When a complex of the phosphorus vacancy and a zinc substitutional on gallium in cubic GaP (charge +2, atom: P with 1 Zn at 2.29 Å and 3 Ga at 2.34 to 2.37 Å, 2.3 Å from the defect) is calculated with r²SCAN ΔSCF (remark: such values missed their lab check, which had only other elements; one k-point can split like atoms by about 0.3 eV), the P 2p XPS chemical shift relative to the defect-free host is 0.26 eV, the initial-state P 2p binding-energy shift with respect to the pristine crystal is 0.23 eV and the final-state contribution to the P 2p core-level shift relative to the perfect crystal is 0.03 eV.